With r2SCAN+rVV10, we obtain for BiPt2Te3 (space group P-3m1) (species: Te) a mean energy to give off all its Te as a solid of 0.61 eV per Te atom and a theoretical mass loss on complete release of Te of 39.0 %.